Computed values

1. NpIr2 in Fd-3m: DFT (r2SCAN) avg. Bader vol. (Np) 18.4 Å3, avg. Bader vol. (Ir) 17.9 Å3
2. Ca<sub>2</sub>SiN<sub>2</sub> in Cmce, orthorhombic: DFT (r2SCAN) avg. Bader vol. (Ca) 12.4 Å3, avg. Bader vol. (Si) 14.0 Å3, avg. Bader vol. (N) 18.4 Å3
3. Mg<sub>5</sub>Au<sub>4</sub>In in P4/mmm, tetragonal: DFT (r2SCAN) avg. Bader vol. (Mg) 6.0 Å3, avg. Bader vol. (Au) 30.3 Å3, avg. Bader vol. (In) 34.5 Å3
4. FeSn<sub>2</sub>V<sub>3</sub>(PO<sub>4</sub>)<sub>6</sub> in P1, triclinic: r²SCAN+U avg. Bader vol. (Fe) 7.9 Å3, avg. Bader vol. (Sn) 23.6 Å3, avg. Bader vol. (V) 7.2 Å3, avg. Bader vol. (P) 2.8 Å3, avg. Bader vol. (O) 15.4 Å3
5. Ho<sub>2</sub>Co<sub>3</sub>Si<sub>5</sub> in C2/c, monoclinic: DFT (r2SCAN) avg. Bader vol. (Ho) 14.5 Å3, avg. Bader vol. (Co) 13.9 Å3, avg. Bader vol. (Si) 14.8 Å3
6. C<sub>5</sub>H<sub>9</sub>N<sub>9</sub>O<sub>2</sub>S in P-1, triclinic: r²SCAN+rVV10 avg. Bader vol. (C) 8.5 Å3, avg. Bader vol. (H) 4.4 Å3, avg. Bader vol. (O) 15.2 Å3, avg. Bader vol. (N) 13.0 Å3, avg. Bader vol. (S) 15.5 Å3
7. triclinic UTl2Te2O8 in P-1, no. 2: DFT (r2SCAN) avg. Bader vol. (Tl) 30.9 Å3, avg. Bader vol. (U) 14.3 Å3, avg. Bader vol. (Te) 20.7 Å3, avg. Bader vol. (O) 15.7 Å3
8. Pd<sub>2</sub>HfGe in Cmcm, orthorhombic: DFT (r2SCAN) avg. Bader vol. (Pd) 18.5 Å3, avg. Bader vol. (Hf) 13.9 Å3, avg. Bader vol. (Ge) 15.1 Å3
9. CuZnF<sub>6</sub> in P-31c, trigonal: DFT (r2SCAN) avg. Bader vol. (Cu) 6.5 Å3, avg. Bader vol. (Zn) 7.8 Å3, avg. Bader vol. (F) 12.5 Å3
10. CsCo<sub>2</sub>PaO<sub>6</sub> in Cmcm, orthorhombic: r²SCAN+U avg. Bader vol. (Cs) 38.7 Å3, avg. Bader vol. (Co) 10.8 Å3, avg. Bader vol. (Pa) 16.0 Å3, avg. Bader vol. (O) 17.1 Å3
11. Rb<sub>2</sub>PaTe<sub>3</sub>O<sub>12</sub> in R-3m, rhombohedral: DFT (r2SCAN) avg. Bader vol. (Rb) 30.2 Å3, avg. Bader vol. (Pa) 15.8 Å3, avg. Bader vol. (Te) 9.1 Å3, avg. Bader vol. (O) 16.0 Å3
12. Ca2Zn3 in Cmcm: DFT (r2SCAN) avg. Bader vol. (Ca) 15.8 Å3, avg. Bader vol. (Zn) 28.5 Å3